C13H15N3O8 [P-1] was studied in r2SCAN+rVV10, where its electron effective mass along a direction 19° from [100] equals 9.4 mₑ.
OsTl2F6 [P-3m1] was studied in r2SCAN meta-GGA, where its electron effective mass in the ab plane equals 30 mₑ.
TlGeAsO4 [P21/m] was studied in r2SCAN+rVV10, where its electron effective mass along a equals 0.51 mₑ, its electron effective mass perpendicular to the ab plane equals 0.70 mₑ and its effective electron mass in the b direction equals 0.81 mₑ.
RbF4 [P1] was studied in r2SCAN meta-GGA, where its conduction-band effective mass along the [1−10] axis equals 0.95 mₑ.
Within r2SCAN meta-GGA, ThCrS3 [Pnma] is found to have an effective electron mass in the b direction of 1.2 mₑ and an effective electron mass in the c direction of 1.7 mₑ.
Within r2SCAN+U+rVV10, CrRbCl3 [P-1] is found to have an electron effective mass me* (18° off the b-axis) of 5.9 mₑ and an electron mass 24° off the [11−1] direction of 10 mₑ.
Within r2SCAN meta-GGA, B4TeO8 [C2/c] is found to have an effective mass mn* for electrons 6° away from the c axis of 2.1 mₑ, a mn* at 6° to the bc-plane normal of 3.5 mₑ and an effective electron mass in the b direction of 28 mₑ.
BiCa2TlCl8 [P2/m] was studied in r2SCAN+rVV10, where its conduction-band effective mass along the [10−1] axis equals 0.39 mₑ and its conduction-band effective mass along the [101] axis equals 4.8 mₑ.
Within r2SCAN+rVV10, In4CdAs4Se [R3m] is found to have an electron effective mass in the ab plane of 0.023 mₑ and an effective electron mass in the c direction of 0.034 mₑ.
Within r2SCAN meta-GGA, IrAg3F7 [Cm] is found to have an effective electron mass at 2° to the ab-plane normal of 8.4 mₑ, an effective electron mass in the b direction of 12 mₑ and an electron effective mass along a direction 2° from [100] of 19 mₑ.
Within r2SCAN meta-GGA, Os2SrLi2O7 [I4/mmm] is found to have an electron effective mass in the ab plane of 0.57 mₑ.
Within r2SCAN meta-GGA, Ba2AgP2O8 [C2/m] is found to have an effective electron mass in the b direction of 1.9 mₑ and an electron effective mass along a direction 2° from [100] of 6.5 mₑ.
ScLaO3 [I4/mcm] was studied in r2SCAN meta-GGA, where its electron effective mass in the ab plane equals 0.71 mₑ and its effective electron mass in the c direction equals 1.3 mₑ.
Within r2SCAN meta-GGA, Cu3LiO2 [Ibam] is found to have an effective electron mass in the b direction of 0.19 mₑ, an effective electron mass in the c direction of 0.30 mₑ and an electron effective mass along a of 0.44 mₑ.
InTbBa2Se5 [Cmc21] was studied in r2SCAN+rVV10, where its electron effective mass along a equals 0.18 mₑ, its effective electron mass in the c direction equals 0.28 mₑ and its effective electron mass in the b direction equals 0.51 mₑ.
orthorhombic TiY2O5 was studied in r2SCAN meta-GGA, where its effective electron mass in the b direction equals 1.5 mₑ and its effective electron mass in the c direction equals 1.8 mₑ.